DFT results

crystal  symmetry  case  theory  remark  result
Al1 Au2 Ti1  Fm3̄m, #225  substitutional Pt on the Au site (Pt_Au), 1/16 substitution  hybrid DFT (HSE06)  -  density of states within about 0.4 eV of the Fermi level 0.338 states/eV per atom
TiRhPdCu  Pmmm  -  r2SCAN+SOC  -  density of states within about 0.4 eV of the Fermi level 0.374 states/eV per atom
Cu6 Ni1 Rh1  P4/mmm, #123  substitutional Ag on the Cu site (Ag_Cu) (next to 8 Cu and 4 Rh), 1/24 substitution  DFT (r2SCAN)  -  density of states within about 0.4 eV of the Fermi level 0.735 states/eV per atom
Ba1 Ca1 O6 Ta2  P4/mmm, #123  -  r2SCAN+D3(BJ)+SOC  -  density of states within about 0.4 eV of the Fermi level 0.244 states/eV per atom
Al2 Ca1 Ni3  P6/mmm, #191  neutral Al on the Ni site (Al_Ni), 36-atom host supercell  DFT (r2SCAN)  -  density of states within about 0.4 eV of the Fermi level 0.453 states/eV per atom
Ag1 Co4 Nb1  F4̄3m, #216  -  DFT (r2SCAN)  -  density of states within about 0.4 eV of the Fermi level 0.973 states/eV per atom; spin polarisation near the Fermi level -49.24 %; largest spin moment on one atom 1.773 μB
C2 Nb1 Sc1  P6₃/mmc, #194  substitutional La on the Sc site (La_Sc), 1/8 substitution  DFT (PBEsol)  -  density of states within about 0.4 eV of the Fermi level 0.288 states/eV per atom
Lu3 Pd4  R3̄, #148  -  BEEF-vdW  -  density of states within about 0.4 eV of the Fermi level 0.487 states/eV per atom
Ba1 P2 Sb1  C2/m, #12  -  LAK  -  density of states within about 0.4 eV of the Fermi level 0.043 states/eV per atom
delta′-Ti2N  I41/amd  -  DFT-LDA  -  density of states within about 0.4 eV of the Fermi level 0.490 states/eV per atom
Al1 Mg14 Zr1  Amm2, #38  substitutional Ag on the Mg site (Ag_Mg) (site 5 of 7), 1/28 substitution  r2SCAN+rVV10  -  density of states within about 0.4 eV of the Fermi level 0.419 states/eV per atom
Ag1 B1 F5  P4/n, #85  -  hybrid DFT (HSE06)  -  density of states within about 0.4 eV of the Fermi level 0.073 states/eV per atom
Ba8 Ir1 Sr6  R3̄, #148  substitutional K on the Ba site (K_Ba) (12-fold site), 1/16 substitution  DFT (PBEsol)  -  density of states within about 0.4 eV of the Fermi level 1.256 states/eV per atom
Ca2 Ga4 Pt1 Zn3  P4̄m2, #115  -  hybrid DFT (HSE06)  -  density of states within about 0.4 eV of the Fermi level 0.374 states/eV per atom
L10 NiFe  P4/mmm  V substituting for Ni, 6.25% V  DFT (r2SCAN)  doubtful  density of states within about 0.4 eV of the Fermi level 0.655 states/eV per atom; spin polarisation near the Fermi level -56.50 %; net spin moment of the cell 52.61 μB; largest spin moment on one atom 2.937 μB
V4InC2Sb  P-6m2  -  DFT (PBEsol)  -  density of states within about 0.4 eV of the Fermi level 0.782 states/eV per atom